Simulation summary

Compound	Space group	System	Functional	Remark	Result
Hg2 Mg1 Mn3 Te6	#5	-	HSE06	-	mean distance d_avg of the 4 nearest atoms from the Mn site 2.770 Å
Co7 Ti1	#187	-	PBEsol	doubtful	electronic density of states near the Fermi level (within about 0.2 eV) 1.095 states/eV per atom; DOS spin polarization near EF -53.59 %; polycrystalline shear modulus in the Voigt-Reuss-Hill approximation 95.68 GPa; isotropic Young's modulus in the Voigt–Reuss–Hill (VRH) scheme 252.0 GPa; C11 357.0 GPa; C12 196.2 GPa
Hf2TaMoS8	P3m1	-	r2SCAN+rVV10	-	calculated bandgap 0.00 eV
Fr2 I3 K1	#164	P3m1 ordered phase, 17% dissimilar pairs	HSE06	-	calculated bandgap 4.43 eV
B1 Nb1 Rh3	#221	-	r2SCAN	-	D_calc 10.12 g cm⁻³; mean nearest-neighbour (NN) spacing 2.206 Å; lattice constant a 4.075 Å; mean distance d_avg of the 12 nearest atoms from the Nb site 2.881 Å
La2ScGaO6	C2/m	-	HSE06	-	mean distance d_avg of the 6 nearest atoms from the Ga site 1.989 Å
Cr9 Hf2 Sc1	#166	-	OFR2	doubtful: it includes the strain energy of another functional's geometry	formation energy per atom 0.09 eV per atom
Ca1 Mg1 O6 Ti2	#31	-	BLYP	doubtful: it includes the strain energy of another functional's geometry	formation energy per atom -3.20 eV per atom
BaSc2B2O7	Cmcm	-	SevenNet-l3i5 (machine-learned potential)	without LO-TO splitting	ω_max(Γ) 1300 cm⁻¹
N1 O2	#2	at 4.5 gigapascals	PET-OMat-S+D3(BJ) (machine-learned potential)	-	polycrystalline shear modulus in the Voigt-Reuss-Hill approximation 11.59 GPa; isotropic Young's modulus in the Voigt–Reuss–Hill (VRH) scheme 31.36 GPa; Hill-averaged Poisson ratio 0.353
Au3 Hg2 In3 Se8	#81	-	PET-OMat-S (machine-learned potential)	without LO-TO splitting	ω_max(Γ) 191 cm⁻¹
perovskite KNiF3	-	-1.5% equibiaxial strain in (001)	PBEsol	doubtful	reciprocal of the direction-averaged inverse hole effective mass 6.898 m0
HfSn2GeO8	Cmmm	-	MS1	-	formation energy per atom -2.18 eV per atom
O6 Ru1 Ti2	#149	-1.5% equibiaxial strain in (0001)	PET-OMat-S (machine-learned potential)	-	ΔE vs. the undeformed cell 4.606 meV per atom; average in-plane stress (tensile positive) -4.649 GPa
Ag3 P1 Se4	#31	+0.8% equibiaxial strain in (100)	HSE06	doubtful: this method may have relaxed the cell to another structure than the given one	V/N 25.4 A^3/atom
Ni1 Rh2 Se6	#12	-	r2SCAN	doubtful: it includes the strain energy of another functional's geometry	formation energy per atom -0.41 eV per atom
YTaN2O	P4mm	at 10 GPa	r2SCAN	-	V/N 12.6 A^3/atom
Co2 Pb3	#116	-	PBEsol	-	formation energy per atom 0.35 eV per atom
Mg1 O8 P4	#2	-	MACE-MPA-0 (machine-learned potential)	-	lowest zone-centre optic mode frequency (negative when imaginary) -389.3 cm⁻¹
Hf1 In1 Mg2	#123	-	HSEsol	-	calculated bandgap 0.00 eV
Ti3Ga5	Pmmm	-	HSE06	-	electronic density of states near the Fermi level (within about 0.2 eV) 0.321 states/eV per atom
Co1 Ge1 Ni1 Si3	#160	-	HSE06	-	formation energy per atom -0.30 eV per atom
Hf4 Mo1 Si3	#140	-	SevenNet-l3i5 (machine-learned potential)	without LO-TO splitting	ω_max(Γ) 375 cm⁻¹
C3H3IN2O3	#11	at 1.5 gigapascals	r2SCANh	-	calculated bandgap 3.44 eV
Ag2 Cd1 Ge1 S1 Se3	#38	-	HSE06	-	E − E(Cm ordering) 2.376 meV per atom
Fe1 Mo1	#221	-	PBEsol	-	net magnetic moment μ 0.91 μB per atom
SbAsTe3	P1	-	PET-OMat-S+D3(BJ) (machine-learned potential)	-	V/N 30.7 A^3/atom
H1 Li2 P1 Pb1	#63	-	PBEsol	-	V/N 15.3 A^3/atom
Al1 Cu3 Ga2 Te6	#8	Cm ordered phase, 40% dissimilar pairs	r2SCAN+D3(BJ)-ATM	doubtful: it includes the strain energy of another functional's geometry	E − E(P31m ordering) -14.58 meV per atom
Al6 As1 N1 P4	#156	-	HSE06	-	V/N 19.1 A^3/atom
Co5 Mn4	#139	-	r2SCAN+rVV10	-	net magnetic moment μ 2.51 μB per atom
Ta3MoCo3Al	P-6m2	-	PBEsol	-	electronic density of states near the Fermi level (within about 0.2 eV) 0.821 states/eV per atom